DFT results

formula; space group; functional; colour CIELAB (L*); colour CIELAB (a*); colour CIELAB (b*); colour CIELAB (C*)
ordered Mg2IrGe0.5Si0.5; No. 187; r²SCAN; 76; 0.00; 0.00; 0.00